DFT results

Crystal & Symmetry & Case & Theory & Result \\
\hline
trigonal NbS3SeW & P3m1, trigonal & - & GFN1-xTB (tight binding) & volume 17.1 Å³ per atom \\
orthorhombic HfO8Ti2V & Cmm2, orthorhombic & - & GGA-PBEsol & density 5.868 g/cm³; mean distance to the nearest neighbour 1.941 Å; lattice constant a 6.510 Å; lattice constant b 6.576 Å; lattice constant c 5.991 Å; mean distance from the V site to its 6 nearest neighbours 1.931 Å \\
monoclinic Al3As8B5 & Pm, monoclinic & - & r²SCAN & density of states within about 0.4 eV of the Fermi level 0.191 states/eV per atom \\
Pt2Ni2GeSi3 & Pm & +1.6% biaxial strain in the (001) plane & GGA-PBEsol & volume 13.9 Å³ per atom \\